Simulation summary

Formula  Case  Method  Remark  Result
tBuCOOH adsorbed on β-Si3N4(0001) with 6.0 NH2 and 6.0 NH per nm²  coverage 0.67 × 10¹⁴ cm⁻², molecular state  RPBE-D3//r2SCAN+rVV10  not checked against measurements  adsorbate binding energy E_b (more negative = stronger binding) -0.83 eV
an N dangling bond (backed by two Si) near the interface of Si4O5N2 on Si(001)  3.7 Å into the amorphous Si4O5N2 from interface 2  TASK  one site in one model; shallow levels aren't counted  stable defect charge state q from VBM to CBM of Si -1 e
zinc-blende GaAs  gallium antisite on the arsenic site (Ga(As)), charge -1, spin 1/2, about C3v symmetry, nucleus: Ga with 3 As at 2.45 to 2.46 Å and 1 Ga at 2.55 Å, 2.55 Å from the atom with the most spin  HSE06 hybrid DFT  -  Voronoi spin population of the atom 0.233 electrons; s-orbital spin population in the atom's PAW sphere 0.038 electrons; atomic p spin population ρ_p (PAW sphere) 0.167 electrons; N_d↑ − N_d↓ in the atom's PAW sphere 0.011 electrons
gas-phase ion-pair formation e⁻ + AlH(vinyl) → Al(vinyl)⁺ + H⁻ + e⁻  -  PBE0-D3(BJ)//ωB97X-D3(BJ)  not checked against measurements  thermochemical threshold E_th(0 K) 9.11 eV